{"compound": "Ga7AlSb8", "space_group": "Pmm2", "method": "LDA", "bulk modulus [GPa]": 56}
{"compound": "monoclinic CdSnSSe", "space_group": "Pm, monoclinic", "method": "LDA", "bulk modulus [GPa]": 55}
{"compound": "tetragonal BiTh₂N₂", "space_group": "I4/mmm, tetragonal", "method": "PBEsol", "bulk modulus [GPa]": 75}
{"compound": "trigonal FeCrAs₂", "space_group": "P3̄m1, trigonal", "method": "MACE-MPA-0 (machine-learned potential)", "remark": "doubtful: it relaxed to a cell whose proportions differ from the given one's by over 8%", "bulk modulus [GPa]": 89}
{"compound": "rhombohedral ordered Sc₀.₅In₀.₅N", "space_group": "R3̄m, rhombohedral", "method": "PET-MAD-S 1.6 (machine-learned potential)", "bulk modulus [GPa]": 194}
{"compound": "stannite Cu2HgSiTe4", "space_group": "I-42m", "method": "r2SCAN", "bulk modulus [GPa]": 54}
{"compound": "GdGaO3", "space_group": "R3c", "method": "SevenNet-l3i5 (machine-learned potential)", "bulk modulus [GPa]": 130}
{"compound": "cubic TlSr", "space_group": "Pm3̄m, cubic", "method": "SevenNet-l3i5 (machine-learned potential)", "bulk modulus [GPa]": 26}
{"compound": "trigonal Te", "space_group": "P3₁21, trigonal", "method": "PBE+D3(BJ)", "bulk modulus [GPa]": 37, "measured": "bulk modulus = 23 GPa (measurement temperature between 1 and 300 K)"}
{"compound": "orthorhombic Ge₂SnSiO₈", "space_group": "Immm, orthorhombic", "method": "rigid-ion Morse (force field)", "bulk modulus [GPa]": 259}
{"compound": "monoclinic Al₆GaNAs₆", "space_group": "Cm, monoclinic", "method": "PET-MAD-S 1.6 (machine-learned potential)", "bulk modulus [GPa]": 76}
{"compound": "orthorhombic Ga₂InPAs₂", "space_group": "Imm2, orthorhombic", "method": "PBE", "bulk modulus [GPa]": 61}
{"compound": "YNbSi2", "space_group": "Pmn21", "method": "PET-MAD-S 1.6 (machine-learned potential)", "bulk modulus [GPa]": 118}
{"compound": "In4Se3S", "space_group": "Pm", "method": "SevenNet-l3i5+D3(BJ) (machine-learned potential)", "bulk modulus [GPa]": 30}
{"compound": "orthorhombic ordered Ta₀.₅Nb₀.₅P", "space_group": "Imm2, orthorhombic", "method": "PBEsol", "bulk modulus [GPa]": 212}
{"compound": "monoclinic NbTaLu₂O₈", "space_group": "P2, monoclinic", "method": "MACE-MPA-0 (machine-learned potential)", "bulk modulus [GPa]": 112}